Within r2SCAN, monoclinic intermetallic Ca2Pd2Ga in C2/c is found to have a spectral width of the hyperbolic region of 0.00 eV, a C* (CIE L*C*h) of 9, a lightness index L* of 83, an a* of -3, a b* value of 9 and a smallest eigenvalue of the plasma frequency tensor of 2.25 eV.
Cu2C6N5H4Br in Cc was studied in DD-r2SCANH with spin-orbit coupling, where its theoretical energy gap equals 3.10 eV.
trigonal Nb2CSb2 in P-3m1 was studied in r2SCAN+rVV10, where its majority-minus-minority spin polarisation of the current equals 0.0 %, its root-mean-square Fermi speed ⟨v_F²⟩^(1/2) equals 6.69 10⁵ m/s, its minimum plasma energy ħω_p over all directions equals 1.42 eV, its ρλ product equals 14.8 10⁻¹⁶ Ω m², its ρλ figure of merit along the optimum axis equals 10.2 10⁻¹⁶ Ω m² and its resistivity × electron MFP, worst axis equals 144.8 10⁻¹⁶ Ω m².
orthorhombic PbTeF6 in Fdd2 was studied in r2SCAN, where its volume per atom equals 15.2 A^3/atom.